First-principles data

Formula & Symmetry & Functional & Formation enthalpy [eV atom⁻¹] \\
\hline
IrCoGe4 & P4/mmm & MACE-MPA-0 (machine-learned potential) & -0.19 \\